At the DFT-r2SCAN level, the complex formed by a nitrogen substitutional and an aluminum substitutional in Ge shows a binding energy (energy released on pairing) for Al_Ge′ + N_Ge^{•} → (Al_Ge–N_Ge)^{×} of 1.25 eV and a binding energy (energy released on pairing) for Al_Ge′ + N_Ge′ → (Al_Ge–N_Ge)′′ of 0.91 eV.
At the PBE0 level, C on Al's site next to Cl on O's site in α-Al2O3 in R-3c (remark: C_Al–Cl_O can rearrange into a lower defect) shows a binding energy (energy released on pairing) for C_Al^{•} + Cl_O^{•} → (C_Al–Cl_O)^{••} of 0.81 eV, a binding energy (energy released on pairing) for C_Al^{×} + Cl_O^{•} → (C_Al–Cl_O)^{•} of 1.48 eV and a binding energy (energy released on pairing) for C_Al′ + Cl_O^{•} → (C_Al–Cl_O)^{×} of 1.81 eV.
At the DFT-HSE06 level, the complex formed by an oxygen vacancy defect and a magnesium atom occupying a hafnium lattice site in HfO2 in Pca21, no. 29 (remark: the host may rearrange around Mg_Hf(0)) shows a binding energy (energy released on pairing) for neutral defects of 6.93 eV.
At the DFT-r2SCAN level, the complex formed by a fluorine atom occupying an oxygen lattice site and a boron atom occupying a silicon lattice site in Si2N2O in Cmc21, no. 36 (remark: B_Si–F_O(-2) is lower with its parts further apart; the host may rearrange around B_Si–F_O(-2)) shows a binding energy (energy released on pairing) for B_Si′ + F_O′ → (B_Si–F_O)′′ of -1.59 eV.